O vacancy with 2 of its neighboring O swapped for 2 N, near the a-SiO2/a-InGaZnO4 interface, at a depth of 1.6 Å in amorphous SiO2 from interface 1 by HSE06 (remark: one site in one model; a metastable level; a lower electronic state wasn't relaxed; includes a wider rearrangement of the stack; an unsure charge correction; this method missed its lab check) => Et − Ev (+5/+4), a-InGaZnO4 0.24 eV
nitrogen on the oxygen site near the interface of a-Al2O3 on a-InGaZnO4, at a depth of 0.6 Å in amorphous InGaZnO4 from interface 2 by TASK (remark: one site in one model; a metastable level in HSE06; includes a wider rearrangement of the stack; an unsure charge correction; its depth differs with its charge; the same calculation in HSE06 missed its lab check) => Et − Ev (+5/+4), a-InGaZnO4 1.45 eV, Et − Ev (+4/+3), a-InGaZnO4 1.35 eV
carbon on the oxygen site near the interface of a-HfO2 on a-InGaZnO4, at a depth of 3.1 Å in amorphous InGaZnO4 from interface 1 by HISS (remark: one site in one model; a metastable level in HSE06; the glass itself may hold the carrier; includes a wider rearrangement of the stack; its depth differs with its charge; the same calculation in HSE06 missed its lab check) => Et − Ev (+3/+2), a-InGaZnO4 3.22 eV